| Formula | Case | Method | Remark | Activation barrier (from the adsorbed state) [eV] | Transition-state energy (relative to the separated reactants) [eV] |
|---|---|---|---|---|---|
| β-Si₃N₄(0001) slab carrying 6.0 OH and 6.0 NH surface groups per nm² | reaction O-H* + Hf(MeCp)2Me2 → O-Hf(MeCp)2Me* + CH4 (Hf(MeCp)2Me2 = dimethylbis(methylcyclopentadienyl)hafnium), 1.50 nm² supercell | ωB97M-V//r2SCAN+rVV10 | r2SCAN+rVV10 missed its lab check on barriers; the slab has a lower form | 0.71 | -0.19 |